## AlN (aluminium nitride), Ca_Al defect, charge 0, spin 1/2, about Cs symmetry, nucleus: Al with 4 N at 1.86 to 1.90 Å, 1.9 Å from the atom with the most spin, mean of 2 alike
HSE results
e²qQ/h of ²⁷Al: 6.27 MHz
asymmetry parameter of the electric-field-gradient (EFG) tensor: 0.69
Voronoi atomic spin population ρ: -0.005 electrons
N_s↑ − N_s↓ in the atom's PAW sphere: -0.003 electrons
atomic p spin population ρ_p (PAW sphere): -0.006 electrons
atomic d spin population ρ_d (PAW sphere): 0.003 electrons

## α-aluminum(III) oxide, nearest-neighbor F_O–N_O pair, charge +1, spin 1/2, about C1 symmetry, nucleus: Al with 4 O at 1.78 to 1.94 Å and 1 N at 1.88 Å, 1.88 Å from the atom with the most spin
PBEsol on HSE06 geometries results
e²qQ/h of ²⁷Al: 7.71 MHz
Voronoi atomic spin population ρ: 0.000 electrons